According to rVV10, SnHf3Te4 [I4mm] (remark: doubtful: the cell and its end members may not have kept one structure) has an energy of mixing from HfTe and SnTe in the P4/nmm structure of 140.6 meV/atom.